Calculated properties

Compound, Space group, Theory, Bulk modulus [GPa]
ordered Ba₀.₅Ca₀.₅Zn₀.₅Cd₀.₅, "F-43m, #216", DFT (PBEsol), 29